- RhF3 (space group Fd-3m, cubic), Br(F), 1 in 24: DFT (PBEsol) (remark: doubtful: two programs disagree under PBEsol) substitution energy E_sub 1.54 eV
- Cr3N2 (space group R-3c), (0001) surface, 7.1 Å film: DFT (PBEsol) surface formation energy 2.37 J/m2
- ZrSeTe, Bi(Se) in a sheet, 1 in 12: DFT (PBEsol) (remark: doubtful: the k-points may have missed a band edge, or a crossing of bands) E_vac − E_F 5.13 eV
- Al7As5Sb2 (space group Imm2, orthorhombic): vdW-DF computed largest energy gap near the Fermi level 0.910 eV, computed E_gap (HOMO-LUMO) 0.910 eV
- Nb6Mo5Ge (space group C2/m, monoclinic), Ge(Mo)^{0} (site 2 of 3), 24-atom cell, from the pure elements: r²SCAN+SOC (remark: doubtful: it includes the strain energy of another functional's geometry) ΔE_f -0.14 eV
- V4AlSe8 (001) (space group F-43m, cubic), 10.1 Å film: HSE06 hybrid DFT computed bandgap energy 1.44 eV
- SrPdAg4 (space group F-43m, cubic): r2SCAN meta-GGA lattice constant a 7.843 Å
- CaCo2As2 (101) (space group I4/mmm, tetragonal), 3.7 Å film: DFT (PBEsol) surface formation energy 1.18 J/m2
- Ti2RhC (space group R-3m), neutral C vacancy, 28-atom cell, from the pure elements: r2SCAN meta-GGA ΔE_f 2.52 eV
- NbS (space group P-3m1, trigonal), B(S), 1 in 18: r2SCAN meta-GGA (remark: doubtful) substitution energy E_sub 1.19 eV
- Cs2LiFeCl6 (110) (space group Fm-3m, cubic), 10.6 Å film: HSE12s (remark: not the ground state) magnetization M 0.50 Bohr magnetons per atom
- Ru2IrRhCo5Pt (space group Cm, monoclinic): TM magnetization M 0.83 Bohr magnetons per atom
- Ca2GaAl2 (space group C2/m, monoclinic), v(Al)^{0} (4-fold site), 30-atom cell, from the pure elements: PBEsol+D3 (remark: doubtful: it includes the strain energy of another functional's geometry) ΔE_f 1.37 eV
- AlSiO3 (10-10) (space group P-31m, trigonal), 16.4 Å film: HSE06 hybrid DFT surface formation energy 1.45 J/m2
- Mo3InS3 (space group P63/m, hexagonal), In(i)^{0}, 28-atom cell: DFT (PBEsol) (remark: doubtful) net magnetic moment of the simulation cell (spin only) 0.139 μ_B, max. atomic spin moment m_s 0.018 μ_B
- Sc5Si2Sb (space group Fmmm, orthorhombic), Ti(Sc) (9-fold site), 1 in 20: DFT (PBEsol) substitution energy E_sub 0.37 eV